Computed values

r2SCAN+U+rVV10 gives a (321)-oriented surface of F4OW [I4/m] (remark: perhaps lowered by a distortion) a specific surface energy of 0.0 J m-2.